Computed values

Task: estimate the TASK result for CrCdO6I (space group P-31c) (spins ferromagnetic).
Answer: magnetic moment 0.33 μB/atom

Q: What does MVS give for intermetallic CoNi₄Cu₃ (space group Cmm2)?
A: The magnetic moment is 0.55 μB/atom.

Task: estimate the HSE06+D3(BJ) result for OsAs₆O₁₂ (space group R3̄).
Answer: magnetic moment 0.11 μB/atom

Task: estimate the hybrid DFT (HSE06) result for Sr₂UCu₂S₅ (strontium uranium copper sulfide) (space group C2/m) (+4.5% [001]/[010] shear strain).
Answer: magnetic moment 0.20 μB/atom

Task: estimate the DFT (r2SCAN) result for intermetallic Mn₃FeAl₄ (space group P4/mmm).
Answer: magnetic moment 0.97 μB/atom

Task: estimate the HISS result for MnFe₃B₄ (manganese iron boride) (space group Pmm2).
Answer: magnetic moment 1.18 μB/atom

Task: estimate the DFT (r2SCAN) result for CrCo7 (space group P4/mmm) (-3% biaxial strain in the (001) plane).
Answer: magnetic moment 1.84 μB/atom

Q: What does DFT-PBEsol give for LaMnGe (space group P4/nmm) (+2% uniaxial strain along [001], other dimensions held)?
A: The magnetic moment is 0.62 μB/atom.

Q: What does MGGAC give for FeSiAl (space group I4mm)?
A: The magnetic moment is 0.33 μB/atom.

Q: What does r2SCAN+rVV10 give for Mo₃VS₂Se₆ (space group P3m1) (fixed Hf₃VS₂Se₆ cell)?
A: The magnetic moment is 0.13 μB/atom.

Task: estimate the hybrid DFT (HSE06) result for RuNiCo4 (space group C2/m) (on the lattice of RuIrCo4).
Answer: magnetic moment 1.84 μB/atom

Task: estimate the DFT-PBEsol result for intermetallic FePd₂Ni (space group P2/m) (12 GPa).
Answer: magnetic moment 1.08 μB/atom

Task: estimate the SCAN0 result for NiCr2SnO6 (space group R3).
Answer: magnetic moment 0.40 μB/atom

Q: What does r2SCAN+rVV10 give for VTi₄S₆Se₄ (space group P3m1)?
A: The magnetic moment is 0.07 μB/atom.

Task: estimate the rVV10 result for V₂Pt₂Se₇Te (space group P3m1) (ferromagnetic).
Answer: magnetic moment 0.20 μB/atom

Q: What does hybrid DFT (HSE06) give for ScTi₂NbO₇ (scandium titanium niobium oxide) (space group Cmcm) (fixed Lu₂ScNbO₇ cell)?
A: The magnetic moment is 0.18 μB/atom.

Task: estimate the optPBE-vdW result for intermetallic Mn₃Zn₁₁ (space group Immm) (-3% (001) biaxial strain, out-of-plane dimension fixed).
Answer: magnetic moment 0.53 μB/atom

Task: estimate the rMS-RPBEl result for CoNiCu3 (space group Imm2).
Answer: magnetic moment 0.45 μB/atom

Task: estimate the DFT (LDA) result for double perovskite barium manganese tungstate (space group Fm3̄m) (remark: not the ground state).
Answer: magnetic moment 0.48 μB/atom

Task: estimate the DFT-PBEsol result for BaSrCr₄O₈ (barium strontium chromium oxide) (space group P3̄1m).
Answer: magnetic moment 0.86 μB/atom

Q: What does HSE06+D3(BJ) give for ZrMo₃S₅Te₃ (space group P3m1)?
A: The magnetic moment is 0.07 μB/atom.

Task: estimate the DFT (r2SCAN) result for intermetallic Co₃Ni₃Cu (space group Cm) (fixed Co₃Pt₃Cu cell).
Answer: magnetic moment 1.18 μB/atom

Task: estimate the PBEsol+SOC result for UCuC₂ (uranium copper carbide) (space group P4/nmm).
Answer: magnetic moment 0.16 μB/atom

Task: estimate the DFT (r2SCAN) result for CoGaB₂O₆ (space group R3̄) (ferromagnetic (101̄0) sheets with alternating magnetization).
Answer: magnetic moment 0.00 μB/atom

Task: estimate the SCAN+rVV10 result for Mn₄Rh₄Ir₃PtSi₄ (space group P4̄3m).
Answer: magnetic moment 1.25 μB/atom

Q: What does WC give for Ni₂GeO₄ (nickel germanate) (space group Fd3̄m) (5 GPa)?
A: The magnetic moment is 0.57 μB/atom.

Task: estimate the hybrid DFT (HSE06) result for CmPt₂ (space group Fd3̄m) (uniaxial [111] strain of -1%).
Answer: magnetic moment 2.36 μB/atom

Task: estimate the DFT (r2SCAN) result for LaMnSiN (space group P4/nmm) (ferromagnetic (001) sheets with alternating magnetization).
Answer: magnetic moment 0.00 μB/atom

Q: What does DFT-PBEsol give for intermetallic U₄ReOsAl₆ (space group P3̄m1) (uniaxial [0001] strain of +1.5%)?
A: The magnetic moment is 0.68 μB/atom.

Task: estimate the DFT (r2SCAN) result for intermetallic In₄MnPd₅ (space group P4/mmm) (fixed Mg₄MnPd₅ cell) (remark: doubtful: two programs disagree under PBEsol).
Answer: magnetic moment 0.43 μB/atom

Task: estimate the LDA+SOC result for Ni₅LiP (nickel lithium phosphide) (space group P4/mmm) (uniaxial [110] strain of +4.5%).
Answer: magnetic moment 0.00 μB/atom

Q: What does hybrid DFT (HSE06) give for CrNiSi (chromium nickel silicide) (space group Pnma) (udud magnetic order)?
A: The magnetic moment is 0.08 μB/atom.